Formula  Symmetry  Case  Functional  Result
SnGeSeTe  R3m  +1% uniaxial strain along [0001]  MACE-MPA-0 (machine-learned potential)  strain energy 0.134 meV atom⁻¹; applied uniaxial stress (σ > 0 for tension) 0.150 GPa
HfN6Ti3Zr2  C2/m, No. 12  -0.5% biaxial strain in the (001) plane  PET-OMat-S (machine-learned potential)  strain energy 0.838 meV atom⁻¹; ⟨σ∥⟩ (tension positive) -2.465 GPa
Ge7Si  Pmm2, No. 25  +2.25% shear strain between [100] and [010]  Tersoff (force field)  strain energy 1.610 meV atom⁻¹; shear stress component 1.026 GPa
Li2MgO8P2Pb  P-3, No. 147  -0.8% uniaxial strain along [11-20]  CHGNet 0.3.0 (machine-learned potential)  strain energy 0.213 meV atom⁻¹; applied uniaxial stress (σ > 0 for tension) -0.719 GPa
Ba3HfO9Zr2  Cmmm, No. 65  +3% biaxial strain in the (001) plane  PET-OMAD-S (machine-learned potential)  strain energy 25.97 meV atom⁻¹; ⟨σ∥⟩ (tension positive) 8.953 GPa
N2SrZr  R-3m, No. 166  -0.8% biaxial strain in the (0001) plane  DFT-LDA  strain energy 2.489 meV atom⁻¹; ⟨σ∥⟩ (tension positive) -3.239 GPa
PbGe3Se4  Cm  +1% biaxial strain in the (010) plane  GGA-PBEsol  strain energy 1.232 meV atom⁻¹; ⟨σ∥⟩ (tension positive) 0.872 GPa
GaInS2  P-6m2, No. 187  +4.5% biaxial strain in the (0001) plane  r2SCAN+rVV10  strain energy 32.49 meV atom⁻¹; ⟨σ∥⟩ (tension positive) 4.584 GPa
Hf3NbO8  C222, No. 21  +0.8% uniaxial strain along [100]  PET-MAD-S 1.6 (machine-learned potential)  strain energy 0.360 meV atom⁻¹; applied uniaxial stress (σ > 0 for tension) 1.046 GPa
SnSi2Ge3  Imm2  -3% uniaxial strain along [010], other dimensions held  GGA-PBEsol  strain energy 10.08 meV atom⁻¹; applied uniaxial stress (σ > 0 for tension) -4.594 GPa
2H-WSSe  P63mc  +3% shear strain between [1-100] and [11-20]  GFN1-xTB (tight binding)  strain energy 4.141 meV atom⁻¹; shear stress component 2.494 GPa
KBa4Sb3O  I4/mcm  -1% uniaxial strain along [001]  MACE-MPA-0 (machine-learned potential)  strain energy 0.460 meV atom⁻¹; applied uniaxial stress (σ > 0 for tension) -0.403 GPa
A-type O3Y2  P-3m1, No. 164  +2% biaxial strain in the (11-20) plane  MACE-MPA-0 (machine-learned potential)  strain energy 6.328 meV atom⁻¹; ⟨σ∥⟩ (tension positive) 3.614 GPa
Ga5AlN6  P3m1  -1.2% biaxial strain in the (10-10) plane  r²SCAN  strain energy 4.196 meV atom⁻¹; ⟨σ∥⟩ (tension positive) -5.058 GPa
HfN4NbZr2  Cmmm, No. 65  +2.25% biaxial strain in the (001) plane  PET-OMAD-S (machine-learned potential)  strain energy 16.41 meV atom⁻¹; ⟨σ∥⟩ (tension positive) 9.869 GPa
CuLaOTe  P4/nmm, No. 129  +2.25% shear strain between [110] and [001]  PET-OMAD-S (machine-learned potential)  strain energy -1.366 meV atom⁻¹; shear stress component -0.449 GPa